Computed values

C15 ZrMo2 [Fd-3m]
functional: PBEsol
R(589 nm): 66.15 %
real refractive index (589 nm): 4.355
k at 589 nm: 4.773
real refractive index (193 nm): 1.015
k at 193 nm: 2.884

Sc3Mo4 [I4/mmm, No. 139], (100) face, 4.8 Å thick layer
functional: PBEsol
density of states within about 0.2 eV of the Fermi energy: 1.540 states/eV per atom

Ti3Cu [P4/mmm], (110) surface, 8.1 Å film
functional: r2SCAN+rVV10
surface formation energy: 2.19 J m-2

Cd2HgSe3 [Cm, No. 8], neutral interstitial Cu atom, 30-atom supercell
functional: TM
computed HOMO-LUMO energy gap ΔEHL: 0.000 eV

BaZnSn [P6_3/mmc, No. 194], (11-20) face, 7.0 Å thick layer
functional: r2SCAN
surface formation energy: 0.78 J m-2

FeCoPd4 [P4/mmm, No. 123], (101) face, 10.5 Å thick layer
functional: r2SCAN
surface formation energy: 1.85 J m-2

BaCrO4 [Cmcm, No. 63], (001) face, 7.9 Å thick layer
functional: HSE06
average nearest-neighbor distance: 1.795 angstrom
separation of the film's two opposite outermost atomic planes: 6.536 angstrom
smallest interatomic separation: 1.607 angstrom

Hf8Sn [I4/mmm], (101) surface, 7.8 Å film
functional: PBEsol
surface formation energy: 2.08 J m-2

Sr2Ni2SnSi3 [Cm]
functional: SevenNet-0 (machine-learned potential)
mean atomic volume: 20.1 A^3/atom

NbPd2, slab cut parallel to the (010) plane, ≈10 Å thick, Pd → Pt substitution at the outermost Pd sites
functional: HSE12
computed bandgap energy: 0.00 eV

Ca2ScO3 [Immm, No. 71], (001) face, 9.9 Å thick layer
functional: HSE03
remark: doubtful: it includes the strain energy of another functional's geometry
surface formation energy: 0.52 J m-2

TaGe2 [P3_212, No. 153], W-on-Ta substitution, 1 in every 9 substituted
functional: PBEsol
substitution energy: 1.08 eV